Computed values

YNiGa6 [P4/mmm] by DFT-r2SCAN (remark: metallic, and in good metals electrons carry most of the heat) -> K/μ 2.55, longitudinal speed of sound 4.56 km s⁻¹, shear wave velocity 2.31 km s⁻¹, mean sound velocity vm 2.59 km s⁻¹, Debye temperature 299 K, minimum lattice contribution to the thermal conductivity 0.77 W/mK
YTiIr [P4/nmm] by DFT-r2SCAN -> mean atoms-in-molecules (AIM) basin volume for Y 17.2 Å³, mean atoms-in-molecules (AIM) basin volume for Ti 10.7 Å³, mean atoms-in-molecules (AIM) basin volume for Ir 34.8 Å³
Mo3Mn [Pm-3n] by DFT-r2SCAN -> shear modulus μ 110 GPa, E-modulus 284 GPa, Poisson's coefficient ν 0.29, ρ_calc 9.49 g/cm3, incompressibility K 224 GPa, universal anisotropic index 0.73
magnesium aluminum oxide (MgAl2O4) [R3m] by DFT-r2SCAN -> Eg (r2SCAN, no SOC) 5.36 eV
C10H10Br4Cl2CuN2 [C2/c] by r2SCAN+rVV10 -> density-of-states mass of conduction electrons 16 m_e, NC (300 K) 1.5e+21 cm^-3, energy separation to the next conduction band of the same spin 1.66 eV, mh* 22 m_e, valence-band density-of-states effective mass 12 m_e, effective DOS Nv (T = 300 K) 1e+21 cm^-3
CsK2Ag2Cl7 [I4/mmm] by r2SCAN+rVV10 -> K quadrupolar coupling constant CQ (absolute value) 1.19 MHz, K NQR frequency ν_NQR (highest line) 0.596 MHz
AgGaP2Se6 [P-31c] by r2SCAN+rVV10 -> valence-band separation Ev1 − Ev2 0.00 eV
GdBiOSe2 [P4/nmm] by r2SCAN+rVV10 -> net spin moment 0.0 Bohr magnetons per atom